Simulation summary

Formula & System & Functional & Remark & Result \\
\hline
amorphous InGaZnO$_{4}$ quenched at 270 K/ps & In atom (bonded to 5 O; 3.14 Å from the defect) at an O vacancy (charge +2; the missing O was bonded to 1 In, 1 Ga and 1 Zn; nearest metals In at 2.6 Å, Zn at 2.7 Å, Zn at 2.8 Å, Ga at 2.9 Å and In at 3.1 Å) & HSE06 on r2SCAN geometries & such values missed their lab check, which had only other elements; a learned potential made the glass; includes a lasting rearrangement of the glass & ¹¹⁵In quadrupole coupling C_Q (eQV_zz/h) 216 MHz \\
a-InGaZnO (In:Ga:Zn = 4:1:1) & In atom (bonded to 6 O; 2.73 Å from the defect) at interstitial H (charge -1; as a hydroxyl; nearest metals Ga at 2.5 Å, Zn at 2.7 Å, In at 2.7 Å, Zn at 3.1 Å and In at 3.2 Å) & DFT-r2SCAN & such values missed their lab check, which had only other elements; a learned potential made the glass; it may ionize in a larger cell; metals trap two of the electrons, and in HSE06 such forms are almost never as stable as charge +1 & ¹¹⁵In quadrupole coupling C_Q (eQV_zz/h) -267 MHz; asymmetry η$_{Q}$ of the quadrupole coupling tensor 0.45 \\
amorphous indium-gallium oxide (1:2 In:Ga) & In atom (bonded to 5 O; 3.28 Å from the defect) at an O vacancy holding two H (charge 0; as two H on metals; the missing O was bonded to 4 Ga; nearest metals Ga at 1.6 Å, Ga at 2.1 Å, Ga at 2.3 Å, Ga at 2.3 Å and Ga at 3.2 Å) & HSE06 on r2SCAN geometries & such values missed their lab check, which had only other elements; a learned potential made the glass & ¹¹⁵In quadrupole coupling C_Q (eQV_zz/h) 163 MHz \\
In$_{2}$O$_{3}$ in the amorphous state & In atom (bonded to 6 O; to 5 O without the defect; 2.55 Å from the defect) at interstitial H (charge -1; as a hydroxyl; nearest metals In at 2.4 Å, In at 2.5 Å, In at 2.6 Å, In at 2.8 Å and In at 3.1 Å) & HSE06 on r2SCAN geometries & such values missed their lab check, which had only other elements; a learned potential made the glass; the structure isn't a minimum in HSE06; metals trap two of the electrons, and in HSE06 such forms are almost never as stable as charge +1; includes a lasting rearrangement of the glass; the sign means little, as η is near 1 & ¹¹⁵In quadrupole coupling C_Q (eQV_zz/h) 149 MHz \\